First-principles data

| crystal | space group | method | electronic density of states near the Fermi level (within about 0.2 eV) [states/eV per atom] |
|---|---|---|---|
| CuHgAs | No. 129 | PBE | 0.346 |